DFT results

Ge2Te3 (C2/m) | rev-vdW-DF2 | crystal density 5.11 g/cm^3 | decomposition energy (negative if stable) 132 meV/atom
SbSe (P-3m1, No. 164) | r2SCAN+rVV10 | crystal density 5.94 g/cm^3 | decomposition energy (negative if stable) 22 meV/atom | cohesion energy 2.97 eV atom⁻¹ | D(EF) 0.03 per eV per atom
Cr2GaC MAX phase (P63/mmc) | GGA-PBEsol | crystal density 7.17 g/cm^3 | D(EF) 0.74 per eV per atom [lab value: density 6.81 g/cm³ (theoretical density from lattice parameters)]
VMoO5 (P4/n) | r2SCAN+U+rVV10 | crystal density 4.25 g/cm^3 | decomposition energy (negative if stable) 21 meV/atom
Ba₃NiO₄ (R3c, No. 161) | r²SCAN | crystal density 6.01 g/cm^3 | decomposition energy (negative if stable) 36 meV/atom | cohesion energy 5.12 eV atom⁻¹
Sr₃Ge₂O₇ (I4/mmm, No. 139) | r2SCAN+rVV10 | crystal density 5.98 g/cm^3 | decomposition energy (negative if stable) 46 meV/atom | cohesion energy 5.49 eV atom⁻¹
strontium tellurite (SrTeO₃) (P2₁/c, No. 14) | r²SCAN | crystal density 5.09 g/cm^3 | decomposition energy (negative if stable) -11 meV/atom | cohesion energy 4.62 eV atom⁻¹ [lab value: SrTeO3 (phase not stated): density 4.82 g/cm³]
CaAl₂Si₆O₁₆ (P1, No. 1) | r²SCAN | crystal density 2.60 g/cm^3 | decomposition energy (negative if stable) 20 meV/atom | cohesion energy 6.41 eV atom⁻¹
KAuCd₂ (R3m, No. 160) | vdW-DF3-opt2 | crystal density 6.47 g/cm^3 | decomposition energy (negative if stable) 54 meV/atom | D(EF) 0.39 per eV per atom
La₂Pt₃P (Fmmm, No. 69) | r²SCAN | crystal density 11.20 g/cm^3 | decomposition energy (negative if stable) 27 meV/atom | cohesion energy 6.05 eV atom⁻¹ | D(EF) 0.39 per eV per atom
Cu₂MnTe₃ (Fdd2, No. 43) | r²SCAN | crystal density 5.85 g/cm^3 | decomposition energy (negative if stable) 64 meV/atom | cohesion energy 3.17 eV atom⁻¹ | D(EF) 0.70 per eV per atom
CaNi₂Ge₂ (I4/mmm, No. 139) | r2SCAN+rVV10 | crystal density 6.22 g/cm^3 | decomposition energy (negative if stable) -43 meV/atom | cohesion energy 4.60 eV atom⁻¹ | D(EF) 0.59 per eV per atom
CdAsP (I2₁2₁2₁, No. 24) | r2SCAN+rVV10 | crystal density 5.18 g/cm^3 | decomposition energy (negative if stable) 24 meV/atom | cohesion energy 2.78 eV atom⁻¹
beta-manganese monoboride | r²SCAN | crystal density 6.55 g/cm^3 | decomposition energy (negative if stable) -80 meV/atom | cohesion energy 5.16 eV atom⁻¹ | D(EF) 0.20 per eV per atom [lab value: density 6.2 g/cm³ (288 K)]
AgZn₂GaTe₄ (Cm, No. 8) | r2SCAN+rVV10 | crystal density 5.82 g/cm^3 | decomposition energy (negative if stable) 39 meV/atom | cohesion energy 2.83 eV atom⁻¹
Ta₃Ru₄Cu (Pmmm, No. 47) | r²SCAN | crystal density 13.98 g/cm^3 | decomposition energy (negative if stable) 7 meV/atom | cohesion energy 6.97 eV atom⁻¹ | D(EF) 0.27 per eV per atom
Mg₃CdO₄ (Pmn2₁, No. 31) | r2SCAN+rVV10 | crystal density 4.07 g/cm^3 | decomposition energy (negative if stable) 130 meV/atom | cohesion energy 4.74 eV atom⁻¹
NiMn₂Te₄ (Fd-3m, No. 227) | r²SCAN | crystal density 6.43 g/cm^3 | decomposition energy (negative if stable) 68 meV/atom | cohesion energy 3.26 eV atom⁻¹ | D(EF) 0.59 per eV per atom
Sr₄Ta₂O₉ (P-3c1, No. 165) | r²SCAN | crystal density 6.21 g/cm^3 | decomposition energy (negative if stable) 42 meV/atom | cohesion energy 6.48 eV atom⁻¹
Bi₈Te₃ (R-3m, No. 166) | HSE | crystal density 8.89 g/cm^3 | decomposition energy (negative if stable) 7 meV/atom
wurtz-kesterite Ag₂ZnSiS₄ | r²SCAN | crystal density 4.36 g/cm^3 | decomposition energy (negative if stable) -15 meV/atom | cohesion energy 3.58 eV atom⁻¹ [lab value: density 4.366 g/cm³ (monoclinic, calculated from X-ray cell)]
In₃Se₂ (R-3m, No. 166) | r2SCAN+rVV10 | crystal density 6.33 g/cm^3 | decomposition energy (negative if stable) 40 meV/atom | cohesion energy 3.15 eV atom⁻¹ | D(EF) 0.24 per eV per atom
MnNi₅ (Cmmm, No. 65) | OFR2 | crystal density 8.97 g/cm^3 | D(EF) 0.76 per eV per atom
Sc₃O₂N (Immm, No. 71) | r²SCAN | crystal density 4.51 g/cm^3 | decomposition energy (negative if stable) 17 meV/atom | cohesion energy 6.66 eV atom⁻¹ | D(EF) 0.30 per eV per atom